First-principles data

compound; case; method; remark; charge state with minimum formation energy at the GaN VBM [e]; q (EF at GaN CBM) [e]
N vacancy with added F near the interface of Si3N4 on the polar faces of GaN; 1.2 Å into the amorphous Si3N4 from interface 1, the Ga face, (0001), of GaN against Si3N4; HISS; "one site in one model; shallow levels aren't counted"; 2; 0.00
Ga vacancy decorated with H near the interface of an Al2O3 overlayer on GaN(0001); 0.8 Å into the GaN from interface 1, the Ga face, (0001), of GaN against Al2O3; HSE06; "one site in one model; shallow levels aren't counted; includes a wider rearrangement of the stack"; 4; -2